Calculated properties

Q: What does PBE give for ZnAu (#221) (in the unit cell of AuCd)?
A: The mean distance to the closest neighbouring atom is 2.933 Å and the mean bond length between the Zn site and its 8 nearest neighbours is 2.933 Å.

Q: What does PBEsol give for Ba3B2N4 (P212121) (remark: doubtful)?
A: The conduction-band effective mass is 2.16 m₀.